ωB97M-V//ωB97X-D3(BJ) predicts that gaseous Mg(NH2)(NHtBu) (name: amido(tert-butylamido)magnesium) has a Mg 3s share of the extra electron's orbital in the relaxed anion of 51 %, a N 2s share of the extra electron's orbital in the relaxed anion of 6 %, a share of the extra electron's orbital in the relaxed anion that lies outside the free atoms' occupied shells of 38 % and a root-mean-square radius of the extra electron's orbital in the relaxed anion of 2.9 Å.